scheelite-type KReO4, neutral vacant rhenium site, 24 atoms/cell; r²SCAN; average outward movement of the atoms coordinating the defect site -0.440 Å; largest host-atom relaxation distance 1.216 Å
rhombohedral scandium iridium oxide (Sc6IrO12) in #148, neutral vacant scandium site, 38 atoms/cell; r²SCAN; average outward movement of the atoms coordinating the defect site 0.178 Å; largest host-atom relaxation distance 0.382 Å
MgIn2Se4 in Fd-3m, neutral Mg vacancy, 28-atom cell; r²SCAN; average outward movement of the atoms coordinating the defect site -0.048 Å; largest host-atom relaxation distance 0.060 Å
monoclinic Ga3Al3P4As2 in #8, neutral vacant gallium site (site 3 of 3), 36 atoms/cell; r²SCAN; average outward movement of the atoms coordinating the defect site -0.081 Å; largest host-atom relaxation distance 0.178 Å
trigonal ordered Sc0.125In0.125Al0.75N in #156, neutral vacant nitrogen site (site 1 of 8), 64 atoms/cell; r²SCAN; average outward movement of the atoms coordinating the defect site 0.004 Å; largest host-atom relaxation distance 0.045 Å
trigonal CdGa2SiO6 in #164, neutral vacant cadmium site, 40 atoms/cell; r²SCAN; average outward movement of the atoms coordinating the defect site -0.041 Å; largest host-atom relaxation distance 0.070 Å
trigonal ordered Sc0.375In0.25Al0.375N in #156, neutral vacant nitrogen site (next to 3 Al and 1 In), 48 atoms/cell; r²SCAN; average outward movement of the atoms coordinating the defect site 0.036 Å; largest host-atom relaxation distance 0.408 Å
orthorhombic molybdenum vanadium selenide (Mo3VSe8) in #44, neutral vacant selenium site (site 4 of 4), 24 atoms/cell; rVV10; average outward movement of the atoms coordinating the defect site 0.030 Å; largest host-atom relaxation distance 0.116 Å
monoclinic ordered Hf0.5Ti1.5CSi in #6, neutral vacant carbon site (next to 1 Hf and 5 Ti), 32 atoms/cell; r²SCAN; average outward movement of the atoms coordinating the defect site 0.056 Å; largest host-atom relaxation distance 0.267 Å
Yb4Rh7As6 in Im-3m, neutral As vacancy, 34-atom cell; PBEsol; average outward movement of the atoms coordinating the defect site 0.097 Å; largest host-atom relaxation distance 0.341 Å
orthorhombic intermetallic NbMoPt2Al4 in #25, neutral vacant molybdenum site, 32 atoms/cell; r²SCAN; average outward movement of the atoms coordinating the defect site 0.041 Å; largest host-atom relaxation distance 1.026 Å
tetragonal calcium gold copper germanide (CaAuCuGe2) in #119, neutral vacant copper site, 25 atoms/cell; r²SCAN; average outward movement of the atoms coordinating the defect site 0.052 Å; largest host-atom relaxation distance 0.065 Å
trigonal tantalum chromium carbide (Ta2CrC3) in #164, neutral vacant chromium site, 48 atoms/cell; r²SCAN; average outward movement of the atoms coordinating the defect site 0.048 Å; largest host-atom relaxation distance 0.093 Å
In3GaAl4As8 in Pm, neutral Al vacancy (site 1 of 4), 32-atom cell; r²SCAN; average outward movement of the atoms coordinating the defect site -0.102 Å; largest host-atom relaxation distance 0.325 Å
tetragonal intermetallic Ti2TaSn in #131, neutral vacant titanium site, 32 atoms/cell; r²SCAN; average outward movement of the atoms coordinating the defect site 0.009 Å; largest host-atom relaxation distance 0.201 Å
tetragonal silver mercury bromide (Ag2HgBr4) in #121, neutral vacant silver site, 35 atoms/cell; r²SCAN; average outward movement of the atoms coordinating the defect site -0.189 Å; largest host-atom relaxation distance 0.225 Å
tetragonal intermetallic Nb7V in #139, neutral vacant vanadium site, 32 atoms/cell; r²SCAN (remark: doubtful: the result may have an error that comes from the set-up or the analysis); average outward movement of the atoms coordinating the defect site -0.001 Å
hexagonal barium copper arsenide (BaCuAs) in #194, neutral vacant barium site, 24 atoms/cell; r²SCAN; average outward movement of the atoms coordinating the defect site -0.024 Å; largest host-atom relaxation distance 0.068 Å
Ca2NiZn7 in P-4m2, neutral Zn vacancy (site 1 of 5), 30-atom cell; r²SCAN; average outward movement of the atoms coordinating the defect site -0.581 Å; largest host-atom relaxation distance 0.679 Å
tetragonal barium lanthanum iron sulfide (BaLa2FeS5) in #140, neutral vacant iron site, 36 atoms/cell; r²SCAN; average outward movement of the atoms coordinating the defect site 0.071 Å; largest host-atom relaxation distance 0.185 Å
cubic titanium tin hydride (Ti3SnH) in #221, neutral vacant hydrogen site, 35 atoms/cell; r²SCAN; average outward movement of the atoms coordinating the defect site -0.005 Å; largest host-atom relaxation distance 0.009 Å
tetragonal intermetallic BaAgIn6 in #123, neutral vacant barium site, 32 atoms/cell; r²SCAN; average outward movement of the atoms coordinating the defect site -0.028 Å; largest host-atom relaxation distance 0.078 Å
tetragonal intermetallic Zr4MoIn3 in #123, neutral vacant zirconium site (12-fold site), 32 atoms/cell; r²SCAN; average outward movement of the atoms coordinating the defect site -0.099 Å; largest host-atom relaxation distance 0.154 Å
tetragonal ZrNbGe2Sb2 in #99, neutral antisite zirconium on the germanium sublattice, 24 atoms/cell; r²SCAN; average outward movement of the atoms coordinating the defect site 0.063 Å; largest host-atom relaxation distance 0.113 Å